{"formula": "VPt9Al2", "sg": "P4/mmm", "xc": "DFT (r2SCAN)", "principal EFG component V_zz at the V site [×10²¹ V/m²]": -2.58, "EFG asymmetry parameter η at the V site": 0.00, "abs(C_Q) for V [MHz]": 3.24, "highest zero-field quadrupole resonance frequency of the V nuclei [MHz]": 0.694, "principal EFG component V_zz at the Al site [×10²¹ V/m²]": 0.04}
{"formula": "LaMnAuGe2", "sg": "I-4m2", "xc": "DFT (r2SCAN)", "CIELAB lightness L*": 76, "colour parameter a*": -3, "yellowness (b*)": -2, "CIE 1976 a,b chroma": 3}
{"formula": "K2AgIrBr6", "sg": "R-3", "xc": "hybrid DFT (HSE06)", "calculated electronic band gap [eV]": 2.15}
{"formula": "Mn2SnS6", "sg": "C2/m", "xc": "r2SCAN+rVV10", "magnetic moment per atom [μB per atom]": 0.00}
{"formula": "NiCuSn4", "sg": "P4/mmm", "xc": "DFT (r2SCAN)", "imaginary dielectric function ε_2 (interband only) at 3 eV": 15, "imaginary dielectric function ε_2 (interband only) at 5 eV": 6.0}
{"formula": "Na2PbMgF6", "sg": "R3", "xc": "DFT (r2SCAN)", "Mg–F nearest-neighbor distance [Å]": 2.00, "Na–F nearest-neighbor distance [Å]": 2.21, "Pb–F nearest-neighbor distance [Å]": 2.38}
{"formula": "Cu2NiSiS4", "sg": "Fmm2", "xc": "DFT (r2SCAN)", "ΔE_f [eV/atom]": -0.54}
{"formula": "TlTmSe2", "sg": "R-3m", "xc": "r2SCAN+rVV10", "average partial charge on thallium by Bader partitioning [e]": 0.58, "average partial charge on thulium by Bader partitioning [e]": 1.90, "average partial charge on selenium by Bader partitioning [e]": -1.24}
{"formula": "CaPaMo2O8", "sg": "I-4", "xc": "r2SCAN+U shifted to the HSE06 gap", "RI (long-wavelength limit)": 2.48, "optical dielectric constant": 6.16, "optical constant n at 589 nm": 3.06, "birefringence in the long-wavelength limit": 0.046, "birefringence value (Δn) at λ = 589 nm": 0.101, "absorption threshold for vertical transitions at α = 1 μm⁻¹ [eV]": 1.57}
{"formula": "TiGeTe", "sg": "P4/nmm", "xc": "r2SCAN+rVV10", "Ti 3d PDOS at E_F (states/eV/Ti atom)": 0.52, "Ge 4s PDOS at E_F (states/eV/Ge atom)": 0.019, "Ge 4p PDOS at E_F (states/eV/Ge atom)": 0.099, "Te 5s PDOS at E_F (states/eV/Te atom)": 0.006, "Te 5p PDOS at E_F (states/eV/Te atom)": 0.085}
{"formula": "CaMg2Zn9", "sg": "R-3m", "xc": "DFT (r2SCAN)", "shear modulus [GPa]": 44.0, "Young's modulus [GPa]": 110, "ν": 0.25, "crystal density [g/cm3]": 5.69, "bulk modulus B [GPa]": 74.5, "universal elastic anisotropy index": 0.48}
{"formula": "C16H16N6O8", "sg": "C2", "xc": "r2SCAN+rVV10", "elastic constant C46 [GPa]": 1.2}
{"formula": "Co2Ir", "sg": "P6/mmm", "xc": "DFT (r2SCAN)", "bare intraband plasma frequency ħω_p [eV]": 5.38, "lowest bare plasma energy over all polarisations [eV]": 4.58, "energy of the lowest plasmon mode [eV]": 14.76, "quasi-static Q_LSPR (−ε_1/ε_2) at 633 nm": 0.07, "solar absorptivity of the opaque material [%]": 34, "luminous transmittance T_lum for a 10 nm thin film [%]": 11}
{"formula": "Na2ZrOsO6", "sg": "Fm-3m", "xc": "DFT (r2SCAN)", "principal EFG component V_zz at the Na site [×10²¹ V/m²]": 0.00, "principal EFG component V_zz at the Zr site [×10²¹ V/m²]": 0.04, "EFG asymmetry parameter η at the Zr site": 0.00, "abs(C_Q) for Zr [MHz]": 0.187, "highest zero-field quadrupole resonance frequency of the Zr nuclei [MHz]": 0.056, "principal EFG component V_zz at the O site [×10²¹ V/m²]": 4.13}
{"formula": "ZrTi5Co6", "sg": "Cmmm", "xc": "DFT (r2SCAN)", "(ρλ)_max (worst transport axis) [×10⁻¹⁶ Ω m²]": 13.3, "transport spin polarization [%]": 40}
{"formula": "Hf3Ni2Cu3", "sg": "P-62m", "xc": "DFT (r2SCAN)", "ΔE_f [eV/atom]": -0.28}
{"formula": "LiHgO", "sg": "C2/m", "xc": "r2SCAN+rVV10 shifted to the HSE06 gap", "RI (long-wavelength limit)": 2.52, "optical dielectric constant": 6.36, "optical constant n at 589 nm": 2.80, "birefringence in the long-wavelength limit": 0.452, "birefringence value (Δn) at λ = 589 nm": 0.533, "absorption threshold for vertical transitions at α = 1 μm⁻¹ [eV]": 2.62}
{"formula": "TlSn2VF8", "sg": "P-1", "xc": "r2SCAN+U", "V–F nearest-neighbor distance [Å]": 1.92, "Sn–F nearest-neighbor distance [Å]": 2.04, "Tl–F nearest-neighbor distance [Å]": 2.72}
{"formula": "Sc4PtCu2Ag", "sg": "R-3m", "xc": "DFT (r2SCAN)", "bare intraband plasma frequency ħω_p [eV]": 4.38, "lowest bare plasma energy over all polarisations [eV]": 4.29, "energy of the lowest plasmon mode [eV]": 12.58, "quasi-static Q_LSPR (−ε_1/ε_2) at 633 nm": 0.62, "solar absorptivity of the opaque material [%]": 40, "luminous transmittance T_lum for a 10 nm thin film [%]": 55}
{"formula": "DyOs2Si2", "sg": "I4/mmm", "xc": "DFT (r2SCAN)", "average volume per atom [Å^3/atom]": 16.6}
{"formula": "C18H15ClN2O2S", "sg": "P-1", "xc": "r2SCAN+rVV10", "2p orbital population per C atom (occupied states)": 2.8, "centroid of the occupied C 2p PDOS (E_VBM = 0) [eV]": -4.87, "1s orbital population per H atom (occupied states)": 0.7, "centroid of the occupied H 1s PDOS (E_VBM = 0) [eV]": -5.60, "2p orbital population per O atom (occupied states)": 4.8, "centroid of the occupied O 2p PDOS (E_VBM = 0) [eV]": -3.35}
{"formula": "AcBeBrF4", "sg": "C2/m", "xc": "DFT (r2SCAN)", "average partial charge on beryllium by Bader partitioning [e]": 1.79, "average partial charge on actinium by Bader partitioning [e]": 2.45, "average partial charge on bromine by Bader partitioning [e]": -0.73, "average partial charge on fluorine by Bader partitioning [e]": -0.88}
{"formula": "ordered Ta0.75Nb0.25Mo2", "sg": "Immm", "xc": "DFT (r2SCAN)", "d_NN(Mo–Mo) [Å]": 2.72, "Ta–Mo nearest-neighbor distance [Å]": 2.78, "Nb–Mo nearest-neighbor distance [Å]": 2.79}
{"formula": "BaBi4Ti4O15", "sg": "I4/mmm", "xc": "DFT (r2SCAN)", "3d orbital population per Ti atom (occupied states)": 2.0, "centroid of the occupied Ti 3d PDOS (E_VBM = 0) [eV]": -3.49, "2p orbital population per O atom (occupied states)": 5.0, "centroid of the occupied O 2p PDOS (E_VBM = 0) [eV]": -2.67}
{"formula": "Cr3GaN", "sg": "P-4m2", "xc": "DFT (r2SCAN)", "Cr 3d PDOS at E_F (states/eV/Cr atom)": 0.62, "Ga 4s PDOS at E_F (states/eV/Ga atom)": 0.044, "Ga 4p PDOS at E_F (states/eV/Ga atom)": 0.26, "N 2p PDOS at E_F (states/eV/N atom)": 0.072}
{"formula": "Sr2Cu3Au", "sg": "Fmmm", "xc": "DFT (r2SCAN)", "average partial charge on strontium by Bader partitioning [e]": 1.38, "average partial charge on copper by Bader partitioning [e]": -0.54, "average partial charge on gold by Bader partitioning [e]": -1.15}
{"formula": "C14H15NOS", "sg": "Pc", "xc": "r2SCAN+rVV10", "hull distance [meV atom⁻¹]": 151, "energy of cohesion [eV/atom]": 4.91, "crystal density [g/cm3]": 1.36}
{"formula": "CaPd2Ag4", "sg": "I4/mmm", "xc": "DFT (r2SCAN)", "(ρλ)_max (worst transport axis) [×10⁻¹⁶ Ω m²]": 20.5}
{"formula": "Sr6BiFe(BO3)6", "sg": "R-3", "xc": "r2SCAN+U", "VB effective density of states at 300 K [cm⁻³]": 4.1e+20, "separation of the two highest valence bands in the VBM spin channel [eV]": 0.22, "energy distance to the opposite-spin VBM [eV]": 0.04}
{"formula": "HgReO4", "sg": "P21/c", "xc": "r2SCAN+rVV10", "average partial charge on mercury by Bader partitioning [e]": 0.75, "average partial charge on rhenium by Bader partitioning [e]": 2.94, "average partial charge on oxygen by Bader partitioning [e]": -0.92}
{"formula": "ZrFeRh4Zn2", "sg": "P4/mmm", "xc": "DFT (r2SCAN)", "μ_0M_s [T]": 0.44, "degree of spin polarisation at the Fermi energy [%]": 9}
{"formula": "KSrPuCl6", "sg": "P-31c", "xc": "r2SCAN+U", "Pu–Cl nearest-neighbor distance [Å]": 2.74, "Sr–Cl nearest-neighbor distance [Å]": 2.90, "K–Cl nearest-neighbor distance [Å]": 3.17}